| Compound | Space group | Theory | Permittivity at 633 nm (ε1) | Permittivity at 633 nm (ε2) |
|---|---|---|---|---|
| Ge1 Pt1 Zr1 | Pnma | r²SCAN | 8.1 | 24 |